Simulation summary

formula  symmetry  system  functional  remark  electron affinity [eV]
AgBSe2  -  Ga at the B position in a sheet, substituted fraction x = 1/8  LDA  doubtful  4.0
(110) K2RbH2F surface  No. 139  d_slab = 11.2 Å  revTPSS  -  0.6
GeTe2  -  (001) film, about 12 Å thick  BEEF-vdW  -  5.0
(010) Bi3ScO6 surface  No. 14  d_slab = 12.3 Å  r2SCAN  doubtful: the cell isn't fully relaxed  2.9
Sr2SbBr  -  (001)-oriented film, t_film ≈ 10 Å, surface ∥ parent {100}_cubic, outermost Sb → P  r2SCAN  -  2.0
(010) La2LiO3H surface  No. 71  d_slab = 7.5 Å  PBEsol  -  1.5
(110) Sn2Pb3SeTe4 surface  No. 139  d_slab = 6.3 Å  r2SCAN+rVV10  -  3.4
(100) ordered Mg0.2Cd0.8Se surface  No. 82  d_slab = 14.4 Å  r2SCAN+D3(BJ)  -  4.8